DFT results

Compound	System	Functional	Remark	Base-10 logarithm of the forward reaction rate constant in s⁻¹ at 200 °C	Base-10 logarithm of the forward reaction rate constant in s⁻¹ at 300 °C	Base-10 logarithm of the forward reaction rate constant in s⁻¹ at 400 °C	log10 of the reverse rate coefficient in s⁻¹ per surface site at 300 °C, for unit coverages of the reacting species	log10 of the reactive uptake coefficient per gas-surface collision at T = 300 °C
the reaction vtms* → Si(CH3)3* + CH2CH* on Cu(111)	vtms: vinyltrimethylsilane, SiC5H12	harmonic transition-state theory on r²SCAN+rVV10//rev-vdW-DF2	the same calculation in rev-vdW-DF2 missed its lab check on barriers	3.5	5.0	6.0	6.9	-4.8